DFT results

compound	space group	case	functional	hole effective mass m_h* harmonically averaged over directions [m_0]
Sn4SSe7	C2	on the lattice of Ge4SSe7	PBE	0.373